Calculated properties

Compound & Theory & Remark & Reaction energy with each species adsorbed separately [eV] \\
\hline
H-elimination step cyclo[C(CH2CH3)CH2CH2CH2CH]* → cyclo[C(CH2CH3)CH2CH2CHCH]* + H* on an Ir(100) slab & r²SCAN+rVV10//rev-vdW-DF2 & not checked against measurements & -0.64 \\